formula & symmetry & system & method & remark & result \\
\hline
CoSr₂Ge & R3m, no. 160 & - & PBEsol+SOC & - & electronic density of states near the Fermi level (within about 0.2 eV) 1.029 states/eV per atom \\
Al₂SnZnMg & I4mm, no. 107 & - & PET-OMAD-S (machine-learned potential) & - & bulk elastic modulus 55 GPa \\
Ru₂MnMg & R-3m, no. 166 & +3% biaxial strain in (0001), no Poisson relaxation & DFT-PBEsol & - & electronic density of states near the Fermi level (within about 0.4 eV) 1.149 states/eV per atom; highest spin moment of any atom 2.580 Bohr magnetons; strain energy E_s 30.92 meV per atom; average in-plane stress (tensile positive) 11.54 GPa \\
SnTi₂Hf₂S₁₀ & C2/m, no. 12 & +2.4% biaxial strain in (100), no Poisson relaxation & r2SCAN+D3(BJ) & - & average nearest-neighbor distance ⟨d_NN⟩ 2.475 Å; shortest Ti nearest-neighbour distance 2.397 Å; longest Ti bond length in the first coordination shell 2.530 Å \\
Al₂Se₃S₂ & Cm, no. 8 & - & DFT-HSE06 & - & calculated minimum direct band gap 2.986 eV; harmonic average of the effective mass of holes over crystal directions 1.115 m_e \\
GaSb₂Se & R3m, no. 160 & - & DFT-r2SCAN & doubtful: it relaxed to a cell whose proportions differ from the given one's by over 8% & E_form -0.17 eV/atom \\
In₃Ni₂ & P-3m1, no. 164 & [0001] axis strained by +2.4%, remaining dimensions unchanged & DFT-r2SCAN & doubtful & strain energy E_s 6.056 meV per atom \\
Cd₄HgTe₅ & R3m, no. 160 & - & Stillinger-Weber (force field) & - & lowest optical phonon frequency at Γ (imaginary shown as negative) 26.90 cm⁻¹ \\